Within r²SCAN+rVV10, monoclinic C8H12N2O6 (space group P21/c, No. 14) is found to have a 2p orbital population per N atom (occupied states) of 3.4 and an occupied N 2p band center relative to the valence band maximum of -3.63 eV.